Mg dopant on the Al sublattice at the (21-30)-plane 180° domain wall in wurtzite AlN, inversion domain boundary (IDB*) stepping via migration of its kinks, kink spacing 2½ cells, +2% biaxial strain normal to the polar axis, q = -1, 82 Å² of wall per defect by HSE06 on r2SCAN+rVV10 geometries (remark: not checked against measurements; uncorrected for its images' field, which can attract the wall) → energy of attraction between the defect and the domain wall (negative if they repel) 0.099 eV, magnitude of the energy change of the defect from one domain to the other 0.000 eV
N vacancy at the 180° domain wall on (10-10) in wurtzite AlN, zigzag IDB*, defect charge +3 e, 1 defect/93 Å² of domain wall by r2SCAN+rVV10 (remark: not checked against measurements; uncorrected for its images' field, which can attract the wall) → energy of attraction between the defect and the domain wall (negative if they repel) 0.549 eV, magnitude of the energy change of the defect from one domain to the other 0.000 eV